First-principles data

We ran HSE06 on r2SCAN geometries on nitrogen-doped 4H-SiC (P6_3mc) containing 1.3×10²¹ cm⁻³ of substitutional N_C (2.78% of that sublattice) (neutral dopant in a periodic supercell, hexagonal site with 4 Si neighbors, undoped r2SCAN lattice parameters, 3m site symmetry, without SOC) (remark: not checked against measurements) and found that its theoretical energy gap of the pure host crystal is 3.137 eV.

When a surface Mg atom (bonded to 5 O, and to O of the adsorbate; 0.1 Å above the adsorbate-free surface's top heavy atom; one of 2 alike) beside intact adsorbed MoO2Cl2 on bare (100) face of MgO (0.71 nm⁻² coverage) is calculated with PBEsol ΔSCF on r2SCAN+rVV10 geometries (remark: its lab check passed, but had no case like this; a bond of the surface opens), the ΔBE(Mg 2p3/2) vs. the substrate peak is 0.68 eV.

We ran r2SCAN on r2SCAN+rVV10 geometries on a surface Mo atom (bonded to 2 O and 10 Mo, and to O and C of the adsorbate; 0.9 Å below the adsorbate-free surface's top heavy atom) beside intact adsorbed CO2 on Mo(110), with half a layer of O in threefold hollows (2×1) (coverage 0.89 per nm²) and found that its ground-state Bader charge of Mo is 0.87 e and its q_Bader(Mo) with the core hole (hole charge included) is 0.41 e.

When a Zn atom (bonded to 4 O at 1.91 to 2.22 Å) in low-density non-crystalline InGaZnO₄ (mass density 5.24 g/cm³) (undefected host, quenched structure no. 6) is calculated with r²SCAN (remark: such values missed their lab check; a learned potential made the glass), the ⁶⁷Zn NMR quadrupolar coupling parameter C_Q is 26.5 MHz and the quadrupolar asymmetry is 0.44.

When the etch step (*Si)2(*SiH)SiH + HCl(g) → (*Si)(*SiH)SiHCl + *SiH (HCl breaking the Si-Si back bond; doped with As; As in place of a subsurface Si, two bonds from the site) on (2×1)-reconstructed Si(100) surface with each dimer atom capped by a single H (in-plane cell area of 1.18 nm²) is calculated with r2SCAN+rVV10 (remark: a state is metallic, and so sensitive to the k-mesh), the zero-point contribution to the adsorption energy of the reactant is 0.03 eV.

We ran HSE06 on r2SCAN+rVV10 geometries on non-polar orthorhombic (Pbcn) Hf0.5Zr0.5O2 with Ga on 6.25% of the cation sites and Ta on 6.25% of the cation sites (stress-free, one quasi-random Hf14Zr14Ga2Ta2O64 cell) (remark: not checked against measurements) and found that its relative energy with respect to the ferroelectric Pca2_1 phase is -6.3 meV per formula unit.

We ran HSE06 on r2SCAN geometries on a Ga atom (neighbours O at 1.86, 1.86 and 1.87 Å; H at 1.53 Å; nearest metal Zn at 2.88 Å; 1.53 Å from the defect) at interstitial H (charge -1; as H on metal; nearest metals Ga at 1.5 Å, Ga at 2.3 Å, Zn at 2.5 Å, Zn at 3.0 Å and Ga at 3.1 Å) in amorphous indium gallium zinc oxide with an atomic ratio of In:Ga:Zn = 1:1:4 (remark: such values missed their lab check; a learned potential made the glass; usually not the lowest form at this charge) and found that its gallium-71 quadrupolar coupling C_Q is -24.5 MHz and its quadrupolar asymmetry is 0.22.

When the bond-breaking step O₃* → O₂* + O* on chlorine-precovered rhodium (111), 6.0 Cl nm⁻² (A = 1.01 nm²) is calculated with rev-vdW-DF2 (remark: this method missed its lab check on clean surfaces' barriers; the saddle has no imaginary mode on a rigid slab; the saddle is mainly another motion than the bond's breaking), the Ea of the reverse step, with the products adsorbed apart as the reference is 2.17 eV and the energy of the activated complex relative to the reactant in the gas phase is -2.06 eV.

We ran rev-vdW-DF2//r2SCAN+rVV10 on the Mo(CO)₆/m-HfO₂(1̄11) adsorption system, fluorinated surface with 18.3 fluorine atoms/nm² (adsorbed without dissociation, 0.76/nm²) (remark: not checked against measurements; the surface is metastable, as it has a lower form; a bond of the surface opens) and found that its adsorption energy (negative if bound) is -0.44 eV.

We ran r2SCAN+rVV10 on bare NiAl(110) following oxygen adsorption, 8.7 × 10¹⁴ cm⁻² O added (cell area 0.92 nm²) (remark: a rebuilt layer, which a real surface needn't reach; r2SCAN+rVV10's magnetism here may be an artefact) and found that its mean Bader charge before modification of surface Ni bonded to 1 O of the added atoms is -1.81 e, its ⟨q_Bader⟩ after modification, surface Ni coordinated by 1 added O is -0.61 e, its avg. Ni-Al back bond length, surface before modification, intact bonds, surface Ni with 1 added O is 2.451 Å and its ⟨d(Ni–Al)⟩ of the intact back bonds after modification for surface Ni bonded to 1 of the added O atoms is 2.535 Å.

When CH₃CH(CH₂)NC(CH₃)O(a) → CH₃CH(CH)NC(CH₃)O(a) + H(a) on the Co(0001) facet is calculated with harmonic transition-state theory on r2SCAN+rVV10//rev-vdW-DF2 (remark: the same calculation in rev-vdW-DF2 missed its lab check on barriers), the log₁₀ of the forward rate constant kf (s⁻¹) at 200 °C is 7.4, the log₁₀ of the forward rate constant kf (s⁻¹) at 300 °C is 8.4, the log₁₀ of the forward rate constant kf (s⁻¹) at 400 °C is 9.2 and the log10 of the reverse rate constant in s⁻¹ at 300 °C, per site at unit coverages is 7.0.

We ran HSE on a phosphorus-on-silicon substitution in hafnon (hafnium silicate) (total magnetization (μB): 1 for q = -4, 0 for q = -5) (remark: it has rearranged away from the named sites; one charge is never the lowest (negative U); an unsure charge correction) and found that its ΔQ in the one-dimensional configuration coordinate diagram (-4/-5) is 6.12 amu^½ Å and its maximum atomic displacement between charge states -4 and -5 is 0.71 Å.

When wurtzite Ga₀.₇₅Sc₀.₂₅N alloyed with B at 8.33% of the cation sites (relaxed lattice parameters and positions (zero stress), one Ga₃₂Sc₁₂B₄N₄₈ SQS, no configurational averaging) is calculated with r²SCAN (remark: not checked against measurements), the longitudinal acoustic velocity along c (open circuit) is 7.50 km/s.

We ran r2SCAN+rVV10 on SiHMe(OEt)2 adsorbed on hydroxylated α-Al2O3(0001), with 15.3 bridging OH per nm² (adsorbed without dissociation, 0.73/nm²) (remark: not checked against measurements) and found that its adsorption energy (negative if bound) is -1.06 eV.

We ran r2SCAN ΔSCF on HSE06 geometries on a Si atom (bonded to 3 Si at 2.27 to 2.38 Å and 1 Ge at 2.62 Å; 1.1 Å from the defect's centre; 2.5 Å into the Si0.75Ge0.25 from the interface) at a regular Si-Si bond (charge 0; 1.4 Å into the Si0.75Ge0.25 from the interface) in a stack of SiO₂ on (001)-oriented Si₀.₇₅Ge₀.₂₅ strained to match the silicon lattice (remark: atoms' shifts narrowly missed their lab check; one small model of the interface; the alloy is an ordered stand-in; atoms move off their sites; the frozen core made Si's shifts 12% too large in test molecules) and found that its Si 2p binding energy minus its average over interior sites of the Si₀.₇₅Ge₀.₂₅ without the defect is -0.18 eV.

When charge-compensated Al-doped tetragonal Hf₀.₅Zr₀.₅O₂ (P42/nmc) with Al on 12.5% of cation sites and vacancies on 3.12% of O sites (relaxed lattice parameters and positions (zero stress), one Hf₁₄Zr₁₄Al₄O₆₂ SQS, no configurational averaging) is calculated with r2SCAN+rVV10 (remark: the tetragonal cell is distorted, and is tetragonal only on average), the average Z*_Born(Al) is 3.18 e, the average Z*_Born(Hf) is 5.16 e, the average Z*_Born(Zr) is 5.25 e and the average Z*_Born(O) is -2.55 e.

We ran r²SCAN on interstitial F at the Σ3 (112)[1-10] symmetric tilt grain boundary in CsCl-type RhAl (one solute atom per 0.87 nm²) (remark: not checked against measurements) and found that its free-surface minus interface segregation energy per solute atom (Rice-Wang, negative = embrittling), with the most stable site on either fracture surface is -3.66 eV, its change in the Griffith work of interfacial separation due to the solute (most stable site on either fracture surface) is -0.67 J/m2 and its segregation energy at the free surface for the solute in its preferred site on either fracture surface, zero at an interstitial site in bulk RhAl (negative = segregates) is -5.27 eV.

We ran PBEsol on r2SCAN geometries on an extra Na atom in amorphous silicon oxycarbide with 9% C and no H (charge +1, Fermi level at mid-gap, mean over cells' lowest sites) (remark: not checked against measurements; the glass is a bond-switching model) and found that its solution energy relative to bulk Na is -1.67 eV and its incorporation energy relative to an isolated Na atom is -2.82 eV.

When Au on Si's site in α-quartz SiO2 (P3221) (charge +1, spin 1, about C1 symmetry, nucleus: O with 1 Si at 1.65 Å and 1 Au at 1.87 Å, 1.87 Å from the atom with the most spin, the lower in isotropic coupling's size of 2 such) is calculated with r2SCAN on HSE06 geometries, the electric quadrupole interaction constant eQV_zz/h of O-17 is 7.14 MHz and the net unpaired spin inside the atomic Voronoi polyhedron is 0.308 electrons.

When Ni₂AuSn₄ (R3̄m) (at the r2SCAN equilibrium geometry) is calculated with r2SCAN + Boltzmann transport with a constant mean free path (remark: not checked against measurements), the transverse orbital magnetoresistance Δρ/ρ at Bλ = 100 T nm (averaged over three axes) is 1.6 %, the transverse orbital magnetoresistance Δρ/ρ at Bλ = 1000 T nm (averaged over three axes) is 48 %, the orbital contribution to the longitudinal magnetoresistance at Bλ = 100 T nm, averaged over x, y and z is 1.0 % and the orbital contribution to the longitudinal magnetoresistance at Bλ = 1000 T nm, averaged over x, y and z is 27 %.

When Si(OEt)4 adsorbed on bare Ge(100), with buckled dimers (p(2×2)) (adsorbed without dissociation, 0.78/nm²) is calculated with ωB97M-V//r2SCAN+rVV10 (remark: the same calculation in r2SCAN+rVV10 missed its lab check), the adsorption energy (negative if bound) is -1.56 eV.

We ran LC-ωPBE-D3(BJ)/SMD//B3LYP-D4 on the H₃O⁺-assisted cleavage of the Si–N bond of Si(NH₂)₂(OH)-NHSiH₃ (a Si3N4 model cluster) by HF in water (3 additional explicit water molecules, 1 M preassociated etchant, associative pathway) (remark: this method missed its lab check) and found that its free energy of TS4 (3 hydrogen transfers) relative to the isolated reactants at 25 °C is -81.6 kJ/mol, its free energy of the adduct INT4 relative to the isolated reactants at 25 °C is -137.4 kJ/mol, its Gibbs free energy at 25 °C of the fifth transition structure (breaking Si–N bond) referenced to the infinitely separated reactants is -106.6 kJ/mol and its relative Gibbs energy of the post-reaction complex (25 °C, separated reactants as zero) is -141.6 kJ/mol.

When the reaction [C5HF6O2]* + Ru(EtCp)2 → EtCp* + [C5HF6O2]Ru(EtCp)* (Ru(EtCp)2 = bis(ethylcyclopentadienyl)ruthenium) at a full inhibitor layer of hexafluoroacetylacetone (enol) (bound by Hhfac → C5HO2F6* + ½ H2; 2.5 per nm²) on clean ruthenium (0001) surface (at a gas pressure of 10 Pa, in a 1.57 nm² simulation cell) is calculated with transition-state theory on optB88-vdW//r2SCAN+rVV10 (remark: not checked against measurements; from a constrained structure, not a true saddle; its electronic state is in doubt; the final products' energy is unknown; with estimated vibrations), the log10 of the site-normalized net reaction rate in s⁻¹ at 150 °C, with competing channels neglected is -61.3, the log10 of the site-normalized net reaction rate in s⁻¹ at 250 °C, with competing channels neglected is -49.9 and the log10 of the site-normalized net reaction rate in s⁻¹ at 350 °C, with competing channels neglected is -42.1.

When HCl on clean tetragonal SrTiO₃(001) with an outermost TiO₂ layer (adsorbed without dissociation, 0.83/nm²) is calculated with r2SCAN+rVV10 (remark: not checked against measurements; the real surface's reconstruction is left out; at best metastable, as a reacted form is lower in r2SCAN+rVV10), the adsorption energy (negative if bound) is -0.20 eV.